First-principles data

V3Li2O5 in P41 was studied in r2SCAN+U, where its computed smallest valence-to-conduction band separation at the same k-point equals 0.54 eV.

Sr15Ti6Tc4O35 in Immm was studied in HSE06, where its computed smallest valence-to-conduction band separation at the same k-point equals 2.39 eV.

Within r2SCAN+rVV10, ScFeSe3 in P-1 is found to have a computed smallest valence-to-conduction band separation at the same k-point of 0.57 eV.

Within HSE06, K12Ga5Ge7H41 in Pm is found to have a computed smallest valence-to-conduction band separation at the same k-point of 3.65 eV.

Within HSE06, MnGeO4 in Pmmm is found to have a computed smallest valence-to-conduction band separation at the same k-point of 2.30 eV.

Within r2SCAN+rVV10, La2SiN2S2 in P21/c is found to have a computed smallest valence-to-conduction band separation at the same k-point of 1.51 eV.

MgLa2SiO6 in R-3 was studied in HSE06, where its computed smallest valence-to-conduction band separation at the same k-point equals 5.62 eV.

Within HSE06, YS2 in P21/c is found to have a computed smallest valence-to-conduction band separation at the same k-point of 3.42 eV.

Within r2SCANh, ScCa4O4N in I4/mmm is found to have a computed smallest valence-to-conduction band separation at the same k-point of 2.05 eV, a theoretical density of 3.57 g/cm³ and an energy relative to competing phases of 72 meV atom⁻¹.

Within HSEsol, TiPd2O4 in P2/m is found to have a computed smallest valence-to-conduction band separation at the same k-point of 1.10 eV, a computed Eg^SOC of 1.10 eV, a theoretical density of 6.92 g/cm³ and an energy relative to competing phases of 54 meV atom⁻¹.

MnWO7Se in P21/c was studied in HSE06+D3, where its computed smallest valence-to-conduction band separation at the same k-point equals 2.16 eV and its theoretical density equals 5.61 g/cm³.

Na4CdO3 in P21/c was studied in HSE06, where its computed smallest valence-to-conduction band separation at the same k-point equals 2.61 eV and its computed Eg^SOC equals 2.60 eV.